DFT results

Compound & Space group & Case & Method & Result \\
\hline
tetragonal CuCr2O4 & I4_1/amd, #141 & silver-for-copper substitution, 1 in 4 & r²SCAN+rVV10 & density of states within about 0.4 eV of the Fermi energy 0.439 states/eV per atom; spin polarization around the Fermi energy 99.68 %; net magnetic moment of the simulation cell (spin only) 20 μ_B; highest spin magnetic moment among all atomic sites 2.441 μ_B \\
Ti5Te8 & C2/m & neutral C interstitial, 26-atom cell & PBEsol & density of states within about 0.4 eV of the Fermi energy 0.666 states/eV per atom \\
IrRhCuSi & F-43m & - & AM05 & density of states within about 0.4 eV of the Fermi energy 0.440 states/eV per atom \\
RuCu8Al3 & P3m1 & neutral Al-on-Cu antisite (site 2 of 8), 36-atom cell & PBEsol & density of states within about 0.4 eV of the Fermi energy 0.389 states/eV per atom \\
YbBi2O4Br & P4/mmm & neutral Bi-on-Yb antisite, 32-atom cell & r2SCAN & density of states within about 0.4 eV of the Fermi energy 0.282 states/eV per atom \\
ordered Hf0.5Zr0.5Se1.5Te0.5 & P-3m1, #164 & bromine-for-selenium substitution (site 1 of 3), 1 in 18 & optB88-vdW & density of states within about 0.4 eV of the Fermi energy 0.293 states/eV per atom \\
CaPd12 & P6/mmm, #191 & - & r2SCAN & density of states within about 0.4 eV of the Fermi energy 1.321 states/eV per atom \\
Fe2PtPd & P2/m & Au substituting for Pt, 1 in 8 & HSE03 & density of states within about 0.4 eV of the Fermi energy 0.424 states/eV per atom; spin polarization around the Fermi energy -56.94 %; net magnetic moment of the simulation cell (spin only) 57.76 μ_B; highest spin magnetic moment among all atomic sites 3.438 μ_B \\
Ta3B4 & Immm, #71 & bromine-for-boron substitution (3-fold site), 1 in 20 & HSE06 & density of states within about 0.4 eV of the Fermi energy 0.294 states/eV per atom \\
La2IrRhAu & Pm & - & rVV10 & density of states within about 0.4 eV of the Fermi energy 0.641 states/eV per atom \\
NbW3Se5Te3 & P3m1, #156 & - & HSE12s & density of states within about 0.4 eV of the Fermi energy 0.226 states/eV per atom \\
Hf2Nb4CN5 & P3m1, #156 & neutral nitrogen-on-carbon antisite defect, 48-atom cell & r²SCAN+SOC & density of states within about 0.4 eV of the Fermi energy 0.287 states/eV per atom \\
Ti4AgC3 & P6_3/mmc, #194 & boron-for-carbon substitution (site 2 of 2), 16.7% B & LDA (VWN) & density of states within about 0.4 eV of the Fermi energy 0.553 states/eV per atom \\
AuCu4Sn & F-43m, #216 & - & PBEsol & density of states within about 0.4 eV of the Fermi energy 0.372 states/eV per atom \\
CoNiCuSi & F-43m, #216 & - & HISS & density of states within about 0.4 eV of the Fermi energy 0.269 states/eV per atom; spin polarization around the Fermi energy -13.12 % \\
YRu2CP & C2/c, #15 & strontium-for-yttrium substitution, 1 in 6 & BEEF-vdW & density of states within about 0.4 eV of the Fermi energy 0.400 states/eV per atom \\